Computed values

amorphous As2Se3 network, reaction As-As + HF → As-F + H-As of one molecule with one As-As bond, single 2.55 Å As–As bond, a low-TS choice, attacked As linked to 2 Se and 1 As, leaving As linked to 2 Se and 1 As at angles of 101° and 103° to the bond by r2SCAN+rVV10 (remark: this method missed its lab check on reaction energies; a learned potential made the glass) -> Gibbs energy of reaction ΔrG (25 °C, all partial pressures 1 bar) 0.46 eV, Gibbs energy of reaction ΔrG (400 °C, all partial pressures 1 bar) 0.98 eV, Gibbs energy of reaction ΔrG (900 °C, all partial pressures 1 bar) 1.64 eV
amorphous InGaZnO4, reaction In-O + HCl → In-Cl + H-O of one molecule with one In-O bond, at one 2.09 Å bond picked as typical, with the attacked In bonded to 5 O, and the leaving O to 1 Ga, 1 Zn and 1 In at angles of 102° and 137° to the bond by r2SCAN+rVV10 (remark: this method missed its lab check on reaction energies; a learned potential made the glass; other bonds change too; the search is unsure in glasses with a metal; the molecule falls apart with no barrier; the attacked bond doesn't fully break) -> Gibbs energy of reaction ΔrG (25 °C, all partial pressures 1 bar) 1.45 eV, Gibbs energy of reaction ΔrG (400 °C, all partial pressures 1 bar) 2.07 eV, Gibbs energy of reaction ΔrG (900 °C, all partial pressures 1 bar) 2.87 eV